crystal, space group, case, functional, remark, result
In4AgAu, "P4/mmm, no. 123", -, DFT (PBEsol), -, mean density of states in a window of roughly ±0.4 eV centred on EF 0.336 states/eV per atom
In2Pd4CaSr, "P-6m2, no. 187", "neutral In_Ca, 32-atom host supercell", r2SCAN meta-GGA, -, average outward movement of the atoms coordinating the defect site -0.062 angstrom; maximum host-atom displacement 0.168 angstrom
Ca2Pd4SnGe3, C222, "Zn substituting for Ge (4-fold site), 1 in 9", PET-OMat-S (machine-learned potential), -, substitution energy E_sub -0.13 eV
In2Ni2Mg3, "R-3m, no. 166", "neutral Ni_Mg (14-fold site), 28-atom cell, chemical potentials of the pure elements", DFT (PBEsol), -, E_form 0.30 eV
Au2YMg(1 1 0) surface, "P4/mmm, no. 123", slab thickness = 9.6 Å, WC, doubtful: it includes the strain energy of another functional's geometry, surface energy σ 0.96 J/m2
Sc2Ti2Sn2O, I4/mmm, "(100) surface, 8.2 Å film", HISS, -, E_vac − EF 3.95 eV
GeSiO4, "P-42_1m, no. 113", "neutral Ge_Si, 24-atom cell, chemical potentials of the pure elements", SevenNet-0 (machine-learned potential), -, E_form 3.06 eV
Mo3Nb3CN5, "P3m1, no. 156", "neutral V_Nb (site 3 of 3), 48-atom host supercell", r2SCAN meta-GGA, -, mean density of states in a window of roughly ±0.4 eV centred on EF 0.432 states/eV per atom
Ga6AsP5, R3, -, TASK, -, median photon energy hν for optical transitions 5.462 eV
Cr4V3(11-20) surface, "R3m, no. 160", slab thickness = 6.1 Å, r2SCAN meta-GGA, -, mean density of states in a window of roughly ±0.2 eV centred on EF 1.196 states/eV per atom
AlGa3P2Sb2, "Cmm2, no. 35", "B_Ga (site 2 of 2), 1 out of 12", r2SCAN meta-GGA, -, length of lattice vector a 8.123 angstrom; length of lattice vector b 8.100 angstrom; cell parameter along the c axis 5.759 angstrom; average of the 4 shortest interatomic distances from the doping site 2.204 angstrom; ΔV_atom/V_atom -2.931 %
Zn6HfSc5, -, "(010)-oriented film, t_film ≈ 14 Å, surface ∥ parent {110}_cubic, outermost Sc → Lu", vdW-DF, -, calculated bandgap energy 0.00 eV